DFT results

AlGaS₂Se (Cc) by PET-OMat-S (machine-learned potential) -> bulk elastic modulus 27 GPa
Pt₈Ag₃PdGe₄ (Cm) by HSE -> theoretical bandgap energy 0.00 eV
NbCoSi (F-43m) by HSE -> bulk elastic modulus 217 GPa
In₂Al₄As₃Sb₃ (P3m1), Sb_{In}[0] defect (next to 4 As), 48-atom cell, chemical potentials of the pure elements by GGA-PBEsol (remark: doubtful) -> energy of formation 1.70 eV
(110) ScAu₂Zn surface (Fm-3m), 6.9 Å slab by HISS -> theoretical bandgap energy 0.00 eV
AgIn3 (P-6m2), (11-20) surface, 4.8 Å film by r²SCAN -> work function 4.22 eV
MnPt₈ (I4/mmm) by MS-PBEl -> density of states N(E) averaged over approximately E_F ± 0.4 eV 1.079 states/eV per atom, spin polarisation near the Fermi level 20.73 %, largest on-site spin moment 3.903 μ_B
ordered Sr₀.₅Ca₀.₅Te₂ (P4/nbm) by sX-LDA -> theoretical minimum direct band gap 1.406 eV